DFT results

formula, case, method, remark, shortest bond from adsorbate B to surface Ir [Å]
BH3 adsorbed on bare Ir(111), "coverage 0.98 per nm², intact", vdW-DF2, "at best metastable, as a reacted form is lower in r2SCAN+rVV10", 2.21